{"formula": "zinc-blende gallium phosphide", "case": "complex of N incorporated on the P sublattice and a vacancy on the Ga sublattice, charge -1, spin 1, about C3v symmetry, nucleus: Ga with 4 P at 2.36 to 2.39 Å, 2.36 Å from the atom with the most spin, mean of 6 alike", "xc": "r²SCAN on HSE06 geometries", "remark": "the isotropic part lacks core polarization; in a test radical the isotropic part was over 25% off the all-electron value", "A_iso(⁶⁹Ga) [MHz]": -7.14, "dipolar hyperfine coupling T(⁶⁹Ga) (A∥ = A_iso + 2T) [MHz]": 2.97}
{"formula": "β-Ga2O3", "sg": "C2/m", "case": "Nb on Ga's site, charge +1, spin 1/2, on the Ga site with 6 O at a mean 2.00 Å, about Cs symmetry, nucleus: Ga with 4 O at 1.82 to 1.88 Å, 3.49 Å from the atom with the most spin, mean of 2 alike", "xc": "HSE06", "remark": "rough, as it's sensitive to the k-mesh; the isotropic part lacks core polarization", "A_iso(⁶⁹Ga) [MHz]": 13.4, "dipolar hyperfine coupling T(⁶⁹Ga) (A∥ = A_iso + 2T) [MHz]": 0.71}
{"formula": "alpha-gallium nitride", "case": "Os incorporated on the Ga sublattice, charge +2, spin 1/2, about Cs symmetry, nucleus: Ga with 4 N at 1.91 to 2.06 Å, 3.17 Å from the atom with the most spin, mean of 2 alike", "xc": "r²SCAN on HSE06 geometries", "remark": "the isotropic part lacks core polarization; in a test radical the isotropic part was over 25% off the all-electron value", "A_iso(⁶⁹Ga) [MHz]": 58.4, "dipolar hyperfine coupling T(⁶⁹Ga) (A∥ = A_iso + 2T) [MHz]": 6.95}
{"formula": "zinc-blende gallium arsenide", "case": "complex of O incorporated on the As sublattice and Si incorporated on the Ga sublattice, charge +1, spin 1/2, about C1 symmetry, nucleus: Ga with 3 As at 2.45 to 2.48 Å, with the most spin", "xc": "PBEsol on HSE06 geometries", "remark": "this charge is never the stable one; the isotropic part lacks core polarization", "A_iso(⁶⁹Ga) [MHz]": 1240, "dipolar hyperfine coupling T(⁶⁹Ga) (A∥ = A_iso + 2T) [MHz]": 59.9}
{"formula": "monoclinic zirconium dioxide", "sg": "No. 14", "case": "complex of F incorporated on the O sublattice and Ga incorporated on the Zr sublattice, charge +1, spin 1/2, on the O site with 3 Zr at a mean 2.09 Å, about C1 symmetry, nucleus: Ga with 5 O at 1.90 to 2.12 Å, part of the defect, 2.12 Å from the atom with the most spin", "xc": "r²SCAN on HSE06 geometries", "remark": "a lower, rearranged state exists; the isotropic part lacks core polarization; in a test radical the isotropic part was over 25% off the all-electron value", "A_iso(⁶⁹Ga) [MHz]": -56.1, "dipolar hyperfine coupling T(⁶⁹Ga) (A∥ = A_iso + 2T) [MHz]": -1.03}
{"formula": "wurtzite AlN", "sg": "P63mc", "case": "B on Al's site next to Ga on Al's site, charge +1, spin 1/2, about C1 symmetry, nucleus: Ga with 4 N at 1.93 to 2.04 Å, part of the defect, 3.74 Å from the atom with the most spin", "xc": "r²SCAN on HSE06 geometries", "remark": "the isotropic part lacks core polarization; in a test radical the isotropic part was over 25% off the all-electron value", "A_iso(⁶⁹Ga) [MHz]": -1.38, "dipolar hyperfine coupling T(⁶⁹Ga) (A∥ = A_iso + 2T) [MHz]": 0.34}
{"formula": "alpha-aluminum oxide", "sg": "No. 167", "case": "complex of Ca incorporated on the Al sublattice and Ga incorporated on the Al sublattice, charge 0, spin 1/2, about C1 symmetry, nucleus: Ga with 5 O at 1.84 to 2.10 Å, part of the defect, 2.3 Å from the atom with the most spin", "xc": "HSE06", "remark": "the isotropic part lacks core polarization", "A_iso(⁶⁹Ga) [MHz]": -71.5, "dipolar hyperfine coupling T(⁶⁹Ga) (A∥ = A_iso + 2T) [MHz]": -2.33}
{"formula": "IGZO", "sg": "No. 10", "case": "Tc incorporated on the Ga sublattice, Ga and Zn ordered in rows, charge +1, spin 3/2, about Cs symmetry, nucleus: Ga with 5 O at 1.86 to 2.21 Å, 3.41 Å from the atom with the most spin, mean of 2 alike", "xc": "DD-PBE0 on HSE06 geometries", "remark": "the isotropic part lacks core polarization", "A_iso(⁶⁹Ga) [MHz]": 40.9, "dipolar hyperfine coupling T(⁶⁹Ga) (A∥ = A_iso + 2T) [MHz]": 1.81}